DFT results

With HSE06 ΔSCF on r2SCAN+rVV10 geometries, we obtain for a C atom (bonded to 2 H and 2 C; C-C 1.52 to 1.53 Å) of intact adsorbed BuOH on amorphous SiO2 after drying, with 1.4 free OH/nm² and exposed, strained Si centers (adsorbed at an areal density of 0.69/nm²) (remark: not checked against measurements; one small patch, and a learned potential made the glass; the surface is metastable, as it has a lower form) a core-level C 1s binding-energy shift (relative to C bonded to 2 H and 2 C in gaseous BuOH, 1.52 and 1.52 Å from its heavy neighbours) of 0.38 eV.